DFT results

Formula; Symmetry; System; Theory; Remark; Result
TiIr2Au; P4/mmm; on the lattice of TiIr2Cu; HSE06; -; theoretical band gap 0.0 eV
YRuAl; #187; on the lattice of YRuGa; vdW-DF2; -; "density of states within about 0.2 eV of the Fermi level 0.726 states/eV per atom; mean Fermi velocity 4.443 10⁵ m/s"
MgAl2GeO6; #146; -; r²SCAN+D3(BJ)-ATM; doubtful: it includes the strain energy of another functional's geometry; formation energy -2.8 eV per atom
Sr5MgO6; C2/m; -; HSE06; -; theoretical band gap 4.9 eV
Ti6AuTe2; #189; -; HSE06; doubtful: the average over energy may be far from the value at the Fermi level itself, and can even change the other way; density of states within about 0.2 eV of the Fermi level 0.318 states/eV per atom
Na2TlNbO4; #121; -3% biaxial strain in the (001) plane, other dimensions held; GAM; -; static dielectric constant 17
A15 V3Si; Pm-3n; -2% uniaxial strain along [110]; PBEsol; -; lowest optical phonon at the zone centre (negative if imaginary) 135.5 cm⁻¹
RuPt3Cu2Al6; #107; -; r2SCAN; -; volume 14 Å³ per atom
KLi2Sb; #166; -; AM05; -; theoretical band gap 0.7 eV
ZrTiAs; #139; at 10 GPa; HSE06; -; theoretical band gap 0.0 eV
SrMo2O4; #141; -; PBEsol; without LO-TO splitting; highest zone-center phonon frequency 584 cm⁻¹
Zr2TiAl; Fm-3m; -; HSE06; -; "density of states within about 0.2 eV of the Fermi level 0.545 states/eV per atom; spin polarisation near the Fermi level -45.70 %; largest spin moment on one atom 1.874 μB"